Simulation summary

NaOCN (Fdd2) by PBE -> ρ$_{calc}$ 1.55 g/cm^3, E$_{hull}$ (compound itself excluded from the hull) 20 meV per atom, atomisation energy per atom 5.28 eV atom⁻¹
Mn7O8 (Fm-3m) by r2SCAN+U -> E$_{hull}$ (compound itself excluded from the hull) 37 meV per atom
Li4 N2 Sr1 (P4$_{2}$/mnm, No. 136) by r2SCAN -> ρ$_{calc}$ 2.99 g/cm^3, atomisation energy per atom 2.94 eV atom⁻¹
Ag1 Bi1 Sr1 (P6$_{3}$/mmc, No. 194) by r2SCAN -> ρ$_{calc}$ 7.40 g/cm^3, atomisation energy per atom 3.04 eV atom⁻¹, DOS at E$_{F}$ 0.01 per eV per atom